* [1-10]-tilt symmetric (112) grain boundary in WSi2 (C11b structure): r2SCAN + Landauer transport (remark: this method missed its lab check on pure metals' clean boundaries; sensitive to the cell, as the crystal has few channels; may not be converged) resistance-area product 10.6 fΩ m², mean probability of electron backscattering at the interface 61.1 %, Landauer G/A 0.05754 ×10¹⁵ S/m²
* Σ77 (8-23)[11-2] symmetric tilt grain boundary in CsCl-type RuAl: LAK + Landauer transport (remark: the same calculation in r2SCAN missed its lab check on pure metals' clean boundaries) resistance-area product 0.917 fΩ m², mean probability of electron backscattering at the interface 54.8 %, Landauer G/A 0.5981 ×10¹⁵ S/m²
* Al-terminated theta-CuAl2(110) joined to Al2-terminated theta-CuAl2(110) through 8.2 × 10¹⁴ atoms cm⁻² of chlorine, sequence from the lowest layer up, close-packed atomic rows parallel to each other: PBEsol + Landauer transport (remark: the same calculation in r2SCAN missed its lab check on sharp joins of pure metals; an idealized interface; tunneling, so only an order of magnitude) resistance-area product 205 fΩ m², mean probability of electron backscattering at the interface 99.5 %, Landauer G/A 0.004858 ×10¹⁵ S/m²
* the asymmetric 61.9° grain boundary (1 -5 5)/(-7 -1 1) (Σ17) in fcc Cu: PBEsol + Landauer transport (remark: the same calculation in r2SCAN missed its lab check) resistance-area product 0.144 fΩ m², mean reflection coefficient for electrons arriving from the (1 -5 5) grain 15.5 %, mean reflection coefficient for electrons arriving from the (-7 -1 1) grain 12.9 %, Landauer G/A 0.9825 ×10¹⁵ S/m²
* D513 Ni2Al3(11-20) / 7 atomic planes of N-terminated rock-salt TiN(111) / D513 Ni2Al3(11-20) junction, bottom layer first, near-coincidence cell with 3, 14 and 3 surface unit cells, strain no more than 4.1%, twist angles between neighbouring crystals' close-packed directions θ1 = 17°, θ2 = 17°: PBEsol + Landauer transport (remark: the same calculation in r2SCAN missed its lab check on sharp joins of pure metals; an idealized interface; its magnetic state is unsure; a lower structure may exist) resistance-area product 5.87 fΩ m², mean probability of electron backscattering at the interface 77.3 %, Landauer G/A 0.1318 ×10¹⁵ S/m²
* bcc molybdenum (110) junction with an approximately 4 Å thick melt-quenched MoO2 film at the interface, ground state among 3 small samples only, first-named layer at the bottom, close-packed rows parallel across the stack: LAK + Landauer transport (remark: the same calculation in r2SCAN missed its lab check on sharp joins of pure metals; a learned potential made the glass; the film has reacted with the leads) resistance-area product 4.14 fΩ m², mean probability of electron backscattering at the interface 82.2 %, Landauer G/A 0.1988 ×10¹⁵ S/m²
* Σ21 (111) twist grain boundary in fcc Al: PBEsol + Landauer transport (remark: the same calculation in r2SCAN missed its lab check) resistance-area product 0.227 fΩ m², mean probability of electron backscattering at the interface 25.1 %, Landauer G/A 1.104 ×10¹⁵ S/m²
* Σ41 (910)[001] symmetric tilt grain boundary in fcc Rh: r2SCAN + Landauer transport (remark: this method missed its lab check) resistance-area product 0.201 fΩ m², mean probability of electron backscattering at the interface 32.4 %, Landauer G/A 1.610 ×10¹⁵ S/m²
* CsCl-type NiAl(110) / H (6.9 atoms/nm²) / CsCl-type NiAl(110) stack, sequence from the lowest layer up, close-packed atomic rows parallel to each other: PBEsol + Landauer transport (remark: the same calculation in r2SCAN missed its lab check on sharp joins of pure metals; an idealized interface; a lower structure may exist) resistance-area product 0.380 fΩ m², mean probability of electron backscattering at the interface 28.2 %, Landauer G/A 0.7408 ×10¹⁵ S/m²
* Ir2Si-terminated MnP-type IrSi(101) / 2.4 O atoms per nm² / Ir2Si-terminated MnP-type IrSi(101) junction, lower layer first, close-packed directions parallel, aligned electrodes: LAK + Landauer transport (remark: the same calculation in r2SCAN missed its lab check on sharp joins of pure metals; an idealized interface; may not be converged) resistance-area product 7.75 fΩ m², mean probability of electron backscattering at the interface 64.6 %, Landauer G/A 0.08338 ×10¹⁵ S/m²
* the (3 3 10)[1-10] symmetric tilt grain boundary in C11b MoSi2: PBEsol + Landauer transport (remark: the same calculation in r2SCAN missed its lab check on pure metals' clean boundaries; sensitive to the cell, as the crystal has few channels) resistance-area product 14.2 fΩ m², mean probability of electron backscattering at the interface 68.3 %, Landauer G/A 0.04817 ×10¹⁵ S/m²
* Al-terminated θ-CuAl2(110) / 7 atomic planes of N-terminated rock-salt TiN(111) / Al-terminated θ-CuAl2(110) junction, bottom layer first, near-coincidence cell with 7, 19 and 7 surface unit cells, strain no more than 1.8%, twist angles between neighbouring crystals' close-packed directions θ1 = 10°, θ2 = 10°: r2SCAN + Landauer transport (remark: this method missed its lab check on sharp joins of pure metals; an idealized interface; may not be converged; a layer is distorted or partly rebuilt; a lower structure may exist) resistance-area product 6.30 fΩ m², mean probability of electron backscattering at the interface 85.1 %, Landauer G/A 0.1350 ×10¹⁵ S/m²
* fcc Cu(111) / D513 Ni2Al3(11-20) junction, layers bottom-up, 12:2 surface cells, max. strain 2.8%, close-packed directions parallel: PBEsol + Landauer transport (remark: the same calculation in r2SCAN missed its lab check on sharp joins of pure metals; an idealized interface) resistance-area product 0.704 fΩ m², mean electron reflection probability for incidence from the lower Cu 54.8 %, mean electron reflection probability for incidence from the upper Ni2Al3 16.0 %, Landauer G/A 0.5031 ×10¹⁵ S/m²
* CsCl-type NiAl(110) / about 5 Å of melt-quenched TaN / CsCl-type NiAl(110) junction, ensemble mean of 3 small samples, stack listed upward from the bottom, close-packed rows parallel: r2SCAN + Landauer transport (remark: this method missed its lab check on sharp joins of pure metals; a learned potential made the glass; the film has reacted with the leads) resistance-area product 2.68 fΩ m²
* fcc Cu(111) / 4 atomic planes of fcc Ir(111) / fcc Cu(111) junction, stack listed bottom to top, 13:12:13 surface unit cells, maximum strain 2.1%, twist between close-packed rows of successive crystals 16° then 16°, leads aligned: PBEsol + Landauer transport (remark: the same calculation in r2SCAN missed its lab check on sharp joins of pure metals; an idealized interface) resistance-area product 0.517 fΩ m², mean probability of electron backscattering at the interface 36.5 %, Landauer G/A 0.7051 ×10¹⁵ S/m²
* the fcc Ir(001) / 6.8 O atoms per nm² / fcc Ir(001) junction, listed from the bottom up, close-packed rows parallel: LAK + Landauer transport (remark: the same calculation in r2SCAN missed its lab check on sharp joins of pure metals; an idealized interface) resistance-area product 0.423 fΩ m², mean probability of electron backscattering at the interface 45.6 %, Landauer G/A 1.078 ×10¹⁵ S/m²